First-principles data

| Formula | Space group | System | Theory | Remark | Result |
|---|---|---|---|---|---|
| MgCuP | P63mc | (11-20) surface, 5.9 Å film | vdW-DF2 | doubtful: the cells may differ in a second way, such as a distortion that only some of them made, so their differences needn't come from the stated change | conduction band minimum below the vacuum level 3.83 eV |
| AgPd11Cu4B2 | Pm, monoclinic | far pair | optB88-vdW | doubtful: the cells may differ in a second way, such as a distortion that only some of them made, so their differences needn't come from the stated change | DOS near EF (about ±0.4 eV) 0.458 states/eV per atom |
| Y8Si5As | I-4, tetragonal | neutral arsenic-on-silicon antisite defect (As(Si)) (site 1 of 2), 28-atom cell | r2SCAN meta-GGA | - | mean radial displacement of the defect's first coordination shell (positive outward) 0.016 Å; maximum host-atom displacement 0.024 Å |
| Cs2Sr4BiSbO10 | C2/m, monoclinic | - | vdW-DF3-opt1 | - | atomic volume 16.9 Å³/atom |
| Fr4TeO5 | I4, tetragonal | substitutional niobium on the tellurium site (Nb(Te)), 1 in 4 | r2SCAN+D3(BJ)-ATM | doubtful: the cell's symmetry or starting geometry may have kept it from a lower structure | highest spin moment of any atom 0.258 Bohr magnetons |
| Rb2MnCl5Br | I4mm, tetragonal | - | HSE06 hybrid DFT | - | calculated widest gap in the density of states around EF 1.524 eV; calculated electronic gap between occupied and empty levels 1.524 eV; highest spin moment of any atom 3.363 Bohr magnetons |
| AuInSb | F-43m, cubic | neutral antimony vacancy (V(Sb)), 48-atom cell | HSE06 hybrid DFT | - | DOS near EF (about ±0.4 eV) 0.419 states/eV per atom |
| Cu2HgGeS2Se2 | Fmm2 | (110) surface, 14.0 Å film | r2SCAN meta-GGA | - | work function 5.03 eV |
| SrAl4O7 (strontium dialuminate) | C2/c, monoclinic | substitutional tellurium on the aluminum site (Te(Al)) (site 1 of 2), 1 in 8 | r2SCAN+D3(BJ)-ATM | - | calculated electronic gap between occupied and empty levels 1.137 eV |
| Mg2Si (dimagnesium silicide) | P-62m, hexagonal | (10-10)-oriented surface, 12.2 Å film | mTASK | - | work function 2.87 eV |
| TaNbW2C3 | R3m | - | BEEF-vdW | - | DOS near EF (about ±0.4 eV) 0.455 states/eV per atom |
| Ba2CrO3F | P4/nmm, tetragonal | neutral barium vacancy (V(Ba)) (next to 5 F and 4 O), 28-atom cell | LDA+U | - | net spin magnetisation per cell 10 Bohr magnetons; highest spin moment of any atom 2.734 Bohr magnetons |
| Sc3Ir2Cu | Cmmm, orthorhombic | neutral iridium vacancy (V(Ir)), 24-atom cell | r2SCAN meta-GGA | - | mean radial displacement of the defect's first coordination shell (positive outward) -0.027 Å; maximum host-atom displacement 0.096 Å |
| scheelite SrWO4 | I41/a | (101) surface, 14.8 Å film | HSE06 hybrid DFT | - | calculated band gap Eg 6.10 eV |
| Co4PtNi3 | R3m, rhombohedral | - | DFT (PBEsol) | - | magnetic moment 1.12 μB per atom |
| Ca2Pt2Cd(010) surface | Immm, orthorhombic | 8.7 Å film | DFT (PBEsol) | - | DOS near EF (about ±0.2 eV) 0.400 states/eV per atom |
| Zr4Zn2S(100) surface | C2/m, monoclinic | 13.3 Å film | DFT-LDA | - | calculated band gap Eg 0.00 eV |
| V2Pt3(110) surface | I4/mmm, tetragonal | 3.8 Å film | MEAM (force field) | - | specific surface energy 2.60 J m-2 |
| CsCaSbBr6(11-20) surface | P312, trigonal | 11.0 Å film | HISS | doubtful: it includes the strain energy of another functional's geometry | specific surface energy 0.15 J m-2 |
| K3NbO2S2 | Fmm2, orthorhombic | - | r2SCAN meta-GGA | - | electron effective mass m* 1.27 m_0 |
| Sc2TiInO | P4/mmm, tetragonal | - | HSE06 hybrid DFT | - | DOS near EF (about ±0.4 eV) 0.494 states/eV per atom; electron spin polarization in an energy window around EF 0.84 %; highest spin moment of any atom 0.898 Bohr magnetons |
| Mg2Pd(101) surface | I4/mcm, tetragonal | 10.5 Å film | HSE06 hybrid DFT | doubtful: it includes the strain energy of another functional's geometry | specific surface energy 1.05 J m-2 |
| V3CrFe10 | Amm2, orthorhombic | - | DFT (PBEsol) | - | atomic volume 11.2 Å³/atom |
| BaPt2Al2 | P4/nmm, tetragonal | - | MS1 | - | calculated band gap Eg 0.00 eV |
| A15 V3Au | Pm-3n, cubic | substitutional tantalum on the gold site (Ta(Au)), 1 in 8 | DFT (PBEsol) | - | substitution energy 0.07 eV |
| ordered Sr0.375Ca0.625 | R-3m, rhombohedral | - | r2SCAN-L | - | DOS near EF (about ±0.4 eV) 1.185 states/eV per atom |
| Ga2SiSe(110) surface | I-42d, tetragonal | 8.0 Å film | r2SCAN meta-GGA | - | specific surface energy 0.73 J m-2 |
| ordered La2Hf0.5Zr0.5RuAs2O2 | I-42m, tetragonal | - | TM | - | calculated band gap Eg 0.00 eV |
| La2FePdO6(11-20) surface | R-3, rhombohedral | 8.5 Å film | r2SCAN meta-GGA | not the ground state | magnetic moment 0.40 μB per atom |
| PbCdSn2TeSe3 | Pmmm | - | HSE06 hybrid DFT | - | calculated band gap Eg 0.00 eV |
| Sc6Ru5Ge | Immm, orthorhombic | - | r2SCAN meta-GGA | - | DOS near EF (about ±0.4 eV) 0.409 states/eV per atom |
| ordered HfTaTe0.5Se0.5 | Imma, orthorhombic | - | DFT-LDA | doubtful: it includes the strain energy of another functional's geometry | formation energy referenced to the P4/nmm phases of HfTaSe and HfTaTe 6.669 meV atom⁻¹ |